DFT results

| Crystal | Space group | Case | Theory | Remark | Result |
|---|---|---|---|---|---|
| hexagonal Zr$_{3}$CN$_{2}$ | P$\bar{6}$m2, hexagonal | neutral $\mathrm{C_{i}}$, supercell of 36 atoms | r2SCAN | - | average DOS within approximately ±0.4 eV of the Fermi level 0.262 states/eV per atom |
| tetragonal TiCoNiZn | I$\bar{4}$m2, tetragonal | - | PBEsol | without LO-TO splitting | highest phonon wavenumber at q = 0 (without LO–TO splitting) 289 cm⁻¹ |
| monoclinic CdGa$_{2}$SnO$_{6}$ | C2/c, monoclinic | (001) facet, slab thickness = 5.5 Å | HSE06 | - | conduction band minimum below the vacuum level 4.1 eV |
| monoclinic In$_{7}$GaAs$_{6}$Sb$_{2}$ | Pm, monoclinic | - | r2SCAN | - | lattice parameter along the a axis 10.68 Å; b 4.358 Å; lattice parameter c 10.70 Å |